Simulation summary

At the r²SCAN level, a (111̄)-oriented ZrSnO₄ surface in No. 13 (on: anion) shows an anion-site hydrogen adsorption energy ΔE_ads of -0.49 eV.